Computed values

Compound & Symmetry & Method & Result & measured \\
\hline
hexagonal TiN & P-6m2 & TPSS & theoretical VBM–CBM gap 0.0 eV & TiN (phase not stated): band gap 0 eV (metallic, no gap) \\
hexagonal Ti₄SeS & P-6m2 & PET-MAD-S 1.6 (machine-learned potential) & ΔEf -1.0 eV per atom & - \\